First-principles data

VCdI4, neutral V-on-I antisite (next to 1 Cd and 2 V) in a sheet, 36-atom cell, from the pure elements by WC (remark: doubtful: it includes the strain energy of another functional's geometry) => defect formation energy 5.44 eV
Ge₅Si₇ in P2, neutral vacancy on the Ge sublattice (site 2 of 3), 48-atom host supercell, Ge-rich regime by r2SCAN+rVV10 (remark: doubtful: it includes the strain energy of another functional's geometry) => defect formation energy 3.65 eV
Ca₆Au₅Cu in C2/m, neutral Cu antisite on the Au site (site 3 of 3), vs. pure elements, 36 atoms/cell by DFT-r2SCAN => defect formation energy 1.62 eV
W2Mo3S6Se4 in Cm, neutral Mo vacancy (site 1 of 3), 30-atom cell, from the pure elements by r2SCAN+rVV10 (remark: doubtful: it includes the strain energy of another functional's geometry) => defect formation energy 6.54 eV
TaW5 in C2/m, neutral W-on-Ta antisite, 36-atom cell, Ta-rich by PET-MAD-S 1.6 (machine-learned potential) => defect formation energy 0.31 eV
Y₂Pt₄GeSi₃ in P4̄m2, neutral Y antisite on the Pt site (site 1 of 3), vs. pure elements, 30 atoms/cell by LAK (remark: doubtful: it includes the strain energy of another functional's geometry) => defect formation energy 2.19 eV
RhPtPdSn in Pmmm, neutral vacancy on the Sn sublattice, vs. pure elements, 32 atoms/cell by DFT-r2SCAN => defect formation energy 3.51 eV
L11 PdAg in R3̄m, neutral vacancy on the Pd sublattice, 32-atom host supercell, Pd-rich regime by r2SCAN+D3(BJ)-ATM+SOC (remark: doubtful: it includes the strain energy of another functional's geometry) => defect formation energy 1.57 eV
Al4P3As in Amm2, neutral P-on-Al antisite (site 1 of 5), 32-atom cell, from the pure elements by OFR2 => defect formation energy 3.13 eV
CsMg2Zn2As3 in Pmmm, neutral Mg vacancy, 32-atom cell, from the pure elements by DFT-r2SCAN => defect formation energy 3.00 eV
Ba2Au3Si in Pmm2, neutral Ba vacancy (next to 8 Au and 4 Si), 24-atom cell, from the pure elements by r2SCAN+SOC (remark: doubtful: it includes the strain energy of another functional's geometry) => defect formation energy 3.53 eV
YbBi₂O₄Cl in P4/mmm, neutral vacancy on the O sublattice, vs. pure elements, 32 atoms/cell by TPSS (remark: doubtful: it includes the strain energy of another functional's geometry) => defect formation energy -0.38 eV
YNi₆Ge₆ in P3̄1m, neutral vacancy on the Ge sublattice (site 1 of 3), vs. pure elements, 39 atoms/cell by AM05 (remark: doubtful: it includes the strain energy of another functional's geometry) => defect formation energy 1.87 eV
In5P4Sb in Cm, neutral In vacancy (site 5 of 5), 30-atom cell, from the pure elements by DFT-PBEsol => defect formation energy 3.83 eV
NbMoPt₂Al₄ in Pmm2, neutral vacancy on the Pt sublattice (next to 6 Al, 4 Nb and 2 Pt), vs. pure elements, 32 atoms/cell by DFT-PBEsol => defect formation energy 0.99 eV
Ba4Ca3Mg in P4/mmm, neutral H interstitial, 32-atom cell, from the pure elements by MACE-MPA-0 (machine-learned potential) (remark: doubtful: it relaxed to a cell whose proportions differ from the given one's by over 8%) => defect formation energy -0.78 eV